DFT results

Cs₂Mg₂KTlTe₄ (space group Cm) / PBEsol+D3(BJ) (remark: doubtful: it includes the strain energy of another functional's geometry) / energy of mixing from CsMgTlTe2 and CsMgKTe2 in the C2/m structure 2.564 meV/atom